DFT results

1. SrCa3Ag4 in Pmm2, Pb replacing Ag (next to 2 Ag, 6 Ca and 1 Sr), 1 out of 16: AM05 density of states N(E) averaged over approximately EF ± 0.4 eV 0.548 states/eV per atom
2. hexagonal vanadium diboride(10-11) slab, 15.6 Å slab: DFT-PBEsol calculated Eg 0.00 eV [lab value: bulk VB2 (P6/mmm): band gap = 0 eV (a metal, no gap)]
3. IrZn8(100) slab in I4/mmm, 8.1 Å slab: HISS (remark: doubtful: it includes the strain energy of another functional's geometry) surface energy 0.98 J/m^2
4. ScIn2S4 in Imma, Ga replacing In (4-fold site), 1 out of 8: BEEF-vdW (remark: doubtful: it includes the strain energy of another functional's geometry) substitution energy E_sub -0.16 eV
5. Fe2PtNi4 in Cm, (010) surface, 6.4 Å film: DFT-HSE06 density of states N(E) averaged over approximately EF ± 0.2 eV 0.207 states/eV per atom, spin polarisation in the vicinity of the Fermi level 16.49 %, largest atomic spin magnetic moment 3.446 μB
6. MgPt2Si2(010) slab in C2/m, 6.8 Å slab: r2SCAN+SOC (remark: doubtful: it includes the strain energy of another functional's geometry) surface energy 2.07 J/m^2
7. Nb2S5 in C2/c: PBEsol+DMFT calculated Eg 0.58 eV
8. InSb2S4F, Ge replacing Sb (5-fold site) in a sheet, 1 out of 8: SevenNet-l3i5 (machine-learned potential) substitution energy E_sub 0.20 eV
9. ScTiNi(001) slab in Pnma, 14.7 Å slab: DFT-r2SCAN density of states N(E) averaged over approximately EF ± 0.2 eV 0.859 states/eV per atom
10. hafnium silicate in I4_1/amd, Zn replacing Si, 1 out of 8: r2SCAN+rVV10 total magnetic moment per cell 2 μB, largest atomic spin magnetic moment 0.321 μB
11. K2NiO2, (110)-oriented slab, around 11 angstroms thick, outermost nickel swapped out for cobalt: DFT-PBEsol total magnetic moment per atom 0.50 μB per atom
12. Ag3PSe4 in P-43n, Mo substituting for P, 1 in 4: PBEsol+SOC (remark: doubtful) total magnetic moment per cell 0.404 μB, largest atomic spin magnetic moment 0.269 μB, highest atom-resolved orbital moment mL in absolute value 0.005 μB
13. MgTaCu4 in F-43m: OFR2 density of states N(E) averaged over approximately EF ± 0.4 eV 0.676 states/eV per atom
14. ScAlSe2Te in Imm2: DFT-PBEsol modulus of rigidity (Hill average) 25.39 GPa, E_VRH 64.82 GPa, alloy formation enthalpy from the Immm parent compounds Sc2Se2Te and Al2Se2Te 33.28 meV atom⁻¹, Hill-averaged Poisson ratio 0.276, longitudinal wave velocity of the polycrystalline aggregate 4.156 km/s, polycrystalline shear wave velocity 2.310 km/s
15. triclinic La2W2O9, Ba replacing W (5-fold site), 1 out of 4: DFT-r2SCAN total magnetic moment per cell 4 μB, largest atomic spin magnetic moment 0.841 μB
16. LaIrAl3(100) slab in I4mm, 10.7 Å slab: DFT-r2SCAN density of states N(E) averaged over approximately EF ± 0.2 eV 0.681 states/eV per atom
17. NaNiSO4F in C2/c, neutral Na vacancy, relative to the pure elements, supercell of 32 atoms: DFT-HSE06 (remark: not the ground state; doubtful: it includes the strain energy of another functional's geometry) formation energy 5.70 eV
18. SrRhO6I in P312: HISS+SOC calculated lowest direct bandgap 4.904 eV
19. Ga2Al5P4Sb3 in R3m: r2SCAN+SOC ΔHf -0.42 eV atom⁻¹
20. ZrIrGa2 in Cmcm, neutral B interstitial defect, relative to the pure elements, supercell of 32 atoms: r2SCAN+SOC (remark: doubtful) formation energy 1.57 eV
21. Ni3Au3Te8 in R-3m, Ga substituting for Au (4-fold site), 1 in 6: DFT-PBEsol density of states N(E) averaged over approximately EF ± 0.4 eV 0.606 states/eV per atom
22. CdSiPAs in I2_12_12_1, Bi replacing As, x_Bi = 25%: DFT-HSE06 lattice parameter a 5.808 Å, cell parameter along the b axis 5.952 Å, cell parameter along the c axis 10.88 Å, ⟨dNN⟩ (dopant site, 4-fold coordination) 2.701 Å, atomic volume change ΔΩ/Ω0 4.208 %
23. chalcopyrite copper aluminum disulfide, Mo replacing Cu, 1 out of 8: DFT (LDA) calculated E_LUMO − E_HOMO 0.356 eV
24. LuAgSn, (10-10) film, about 8 Å thick, with Au for the outermost Ag: DFT-PBEsol electron work function 4.74 eV
25. Rb5AgAs2 in R-3m: B3PW91 calculated largest eigenvalue gap in the neighborhood of the Fermi level 1.457 eV, calculated E_LUMO − E_HOMO 1.457 eV
26. BaSr8As6 in R-3: DFT-PBEsol elastic stiffness c13 29.06 GPa, elastic stiffness c33 30.95 GPa, elastic stiffness c44 28.48 GPa, Hill-averaged Poisson ratio 0.288
27. FePt2Ni6 in C2/m: DFT-HSE06 (remark: doubtful: the cells may be in different spin or electronic states, so their differences needn't come from the stated change) density of states N(E) averaged over approximately EF ± 0.2 eV 0.375 states/eV per atom, spin polarisation in the vicinity of the Fermi level -32.60 %, largest atomic spin magnetic moment 3.468 μB
28. SrRu2O6(10-11) slab in P-31m, 6.8 Å slab: DFT-r2SCAN electron affinity 4.61 eV
29. PuZn2 in Fd-3m: DFT-r2SCAN density of states N(E) averaged over approximately EF ± 0.4 eV 1.303 states/eV per atom, spin polarisation in the vicinity of the Fermi level 52.74 %, largest atomic spin magnetic moment 5.181 μB
30. AgHgSI(010) slab in P2_12_12_1, 3.8 Å slab: DFT-HSE06 surface energy 0.07 J/m^2
31. Pt6Ni2Al in C2/m: DFT-r2SCAN calculated Eg 0.00 eV
32. PtCu3 in C2/m, neutral Cu vacancy (site 3 of 3), 32-atom cell: r2SCAN+D3(BJ)-ATM density of states N(E) averaged over approximately EF ± 0.4 eV 0.325 states/eV per atom